Simulation summary

rVV10 run on β′-MoO3 (space group No. 14) finished: shortest Mo nearest-neighbor distance = 1.757 Å